DFT results

At the r2SCAN+rVV10 level, an N atom (bonded to 2 C and Si, and to Hf of the surface; one of 2 alike) of intact adsorbed SiH(NMe2)3 on bare monoclinic HfO2(-111) (coverage 0.76 per nm²) shows a shortest bond length N-C of 1.48 Å, a longest bond length N-C of 1.49 Å, a bond length N-Si of 1.91 Å, a bond length N-Hf (to the surface) of 2.42 Å and a height above the adsorbate-free surface's top heavy atom of 1.3 Å.
According to r2SCAN+rVV10, an N atom (in C8H20HfN2; bonded to 2 C and Hf; one of 2 alike) of the adsorbed product of the step O-Hf(NEt2)3* + H → O-Hf(NEt2)2* + HNEt2 (earlier: Hf(NEt2)4 binds at O-H and loses NEt2 as HNEt2) on α-cristobalite SiO2(101) with 4.9 single silanols per nm² (coverage 0.61 per nm²) (remark: the product may have lower forms) has a shortest bond length N-C of 1.46 Å, a longest bond length N-C of 1.47 Å, a bond length N-Hf of 2.01 Å and a height above the adsorbate-free surface's top heavy atom of 2.5 Å.